First-principles data

Q: What does DFT-PBEsol give for a neutral Si-on-Te antisite in Hf2GeSiTe2 [P-4m2] (calculated in a cell of 24 atoms)?
A: The density of states within about 0.4 eV of the Fermi level is 0.245 states/eV per atom.

Task: estimate the DFT-r2SCAN result for PtPdSi2 [Pmc21].
Answer: density of states within about 0.4 eV of the Fermi level 0.238 states/eV per atom

Q: What does PBE+D3 give for a neutral Mg-on-Au antisite in B2 MgAu [Pm-3m] (32-atom cell)?
A: The density of states within about 0.4 eV of the Fermi level is 0.288 states/eV per atom.

Task: estimate the DFT-r2SCAN result for NbWTe4 [P-6m2] (remark: doubtful: the average over energy may be far from the value at the Fermi level itself, and can even change the other way).
Answer: density of states within about 0.4 eV of the Fermi level 0.441 states/eV per atom

Q: What does DFT-PBE give for Fe4CoNi3 [Cmmm]?
A: The density of states within about 0.4 eV of the Fermi level is 0.905 states/eV per atom, the spin polarisation near the Fermi level is -42.52 % and the largest spin moment on one atom is 2.646 μB.

Q: What does r2SCAN+rVV10 give for WVS3Se [P3m1]?
A: The density of states within about 0.4 eV of the Fermi level is 0.130 states/eV per atom, the spin polarisation near the Fermi level is -31.67 % and the largest spin moment on one atom is 0.983 μB.

Task: estimate the DFT-PBEsol result for HfMoPb2S4 [P-6m2].
Answer: density of states within about 0.4 eV of the Fermi level 0.477 states/eV per atom

Task: estimate the DFT (LDA) result for a Se substitutional on Te (site 3 of 4) in β-MoTe2 (substituted fraction x = 1/16).
Answer: density of states within about 0.4 eV of the Fermi level 0.364 states/eV per atom

Task: estimate the vdW-DF-cx result for 9R Li(11-20) [R-3m] (6.1 Å thick).
Answer: density of states within about 0.4 eV of the Fermi level 0.550 states/eV per atom

Q: What does DFT-PBEsol give for a Pb substitutional on As in SrInAl2As [P3m1] (substituted fraction x = 1/6)?
A: The density of states within about 0.4 eV of the Fermi level is 0.347 states/eV per atom.

Task: estimate the DFT-r2SCAN result for Pt2Pd4GeSi2 [Amm2].
Answer: density of states within about 0.4 eV of the Fermi level 0.205 states/eV per atom

Task: estimate the DFT (LDA) result for a Bi substitutional on Ta in TaWCN [Pmm2] (12.5% Bi-doped).
Answer: density of states within about 0.4 eV of the Fermi level 0.174 states/eV per atom